DFT results

r2SCAN meta-GGA predicts that the (11-20) face of YNiZn (P-62m) (ISPIN = 1) has a surface energy per unit area of 1.37 J/m^2.
r2SCAN meta-GGA gives the (01-18) face of LaPr<sub>3</sub>Al<sub>4</sub>O<sub>12</sub> (R32) a surface energy per unit area of 1.55 J/m^2.
r2SCAN+rVV10 gives the (310) surface of Ca3PN (Pm-3m) a surface energy per unit area of 1.14 J/m^2.
r2SCAN meta-GGA gives the (110) face of Zn<sub>2</sub>AsI (I-42d) a surface energy per unit area of 0.34 J/m^2.